Calculated properties

At the r²SCAN level, Ca2Au6Ge3 (P-62m) shows a volume per atom of 20.7 Å^3/atom.
According to r²SCAN, MAX-phase Sc2GaC has a heat of formation of -0.62 eV per atom.
At the r2SCAN+rVV10 level, orthorhombic Mn5Co3 (Cmmm, No. 65) shows a G of 104 GPa and a modulus of elasticity of 253 GPa.
At the r²SCAN level, the (210) surface plane of β-Mn-type Mo3Al2C shows a work function φ of 4.34 eV.
According to linear response in r2SCAN, orthorhombic Sr2Mg5Ag5 (Pmmm, No. 47) has an electron-phonon coupling constant λ of 0.32.
According to evGW0 from r2SCAN, rhombohedral SrGa2P2 (R-3m, No. 166) has a minimum direct band gap (evGW0) of 1.19 eV.
At the HSE level, KNbO(P2O7) (P21/c) shows a calculated smallest valence-to-conduction band separation at the same k-point of 5.19 eV.
According to HSE06+D3, tetragonal sodium tetrafluorobromate (I4/mcm, No. 140) has a magnetization M of 0.00 μ_B/atom.
According to r²SCAN, orthorhombic Ba3Sb2O (Pbam, No. 55) has a calculated band-gap energy of 0.65 eV.
At the r²SCAN level, orthorhombic Pb15TiO17 (Pmm2, No. 25) shows a r2SCAN electronic dielectric constant of 6.09.
At the Meep, on r2SCAN level, Co3B2 (P4/mbm) shows a wire-grid polarisation extinction ratio for 248 nm light of 32.2 dB and a transmission of the wire grid at 248 nm of 44 %.
At the r²SCAN level, the (11-2) surface plane of monoclinic La2Ag3Zn (Cm, No. 8) shows a surface formation energy of 0.87 J/m².
At the r2SCAN+U+rVV10 level, the (001) surface plane of tetragonal CsTlMnCl4 (P4/nmm, No. 129) shows a surface formation energy of 0.15 J/m².
At the HSE level, Ag3VO4 (C2/c) shows a smallest HSE06 direct gap between the first and second conduction bands near the band edge (up to 5 eV) of 0.87 eV and a larger of the average electron and hole effective masses in HSE06 of 1.54 m0.
At the AMSET without the carriers' screening of phonons (r2SCAN's bands fitted to HSE06's, with spin-orbit coupling) level, Sc4C3 (I-43d) shows an electron mobility at 300 K (AMSET) of 232 cm² V⁻¹ s⁻¹, an n-type PF_max at 300 K calculated with AMSET of 16.3 μW/(cm K²), an n-type Seebeck coefficient S (10¹⁹ cm⁻³, 300 K, AMSET) of -241 μV/K, a ZT at optimal n-type doping (T = 300 K, assumed κ_L) of 0.41, a second-best-axis μ_n at 300 K computed with AMSET of 232 cm² V⁻¹ s⁻¹ and an inverse electron lifetime due to polar phonons in the impurity-free crystal at 300 K of 17.0 per ps.
At the r2SCAN+rVV10 level, the (210) surface plane of orthorhombic mercuric chloride (Pnma, No. 62) shows a surface formation energy of 0.16 J/m².